Simulation summary

r2SCAN gives an O atom (bonded to 2 In and 1 Zn; 3.65 Å from the defect) at an O vacancy holding one H (charge +1; as H on metal; the missing O was bonded to 2 In and 1 Zn; nearest metals Zn at 2.1 Å, In at 2.1 Å, In at 2.1 Å, Ga at 3.0 Å and Zn at 3.5 Å) in amorphous InGaZnO₄ cooled from the melt at 3 K/ps (remark: such values missed their lab check; a learned potential made the glass; the sign means little, as η is near 1) a ¹⁷O QCC (C_Q) of -4.94 MHz and a ηQ of 0.98.